{"compound": "aqueous conversion of [WO(C6H4O2)2(OH)]⁻ (distorted octahedral, singlet, ligand bound by 4 phenolic O) to [WO2(C6H4O2)(C6H6O2)(OH)]⁻ (octahedral, singlet, ligand bound by 2 phenolic O and 1 phenolic OH, protonated at coordinated phenolic O and phenolic O)", "system": "balanced by liquid water; ligand, in any protonation state: catecholate", "method": "r2SCAN-D4/SMD//B3LYP-D4 with no outer waters", "remark": "not checked against measurements", "standard Gibbs free energy change at 25 °C [kJ mol⁻¹]": 32.1}
{"compound": "aqueous conversion of [Hf(C7H4O3)(OH)2(H2O)3] (distorted capped trigonal prismatic, singlet, ligand bound by 1 carboxyl O and 1 phenolic O) to [Hf(C7H4O3)(OH)2(H2O)2] (octahedral, singlet, ligand bound by 1 carboxyl O and 1 phenolic O)", "system": "balanced by liquid water; ligand, in any protonation state: salicylate", "method": "PBE0-D3(BJ)/SMD//B3LYP-D4 with no outer waters", "remark": "not checked against measurements", "standard Gibbs free energy change at 25 °C [kJ mol⁻¹]": -19.8}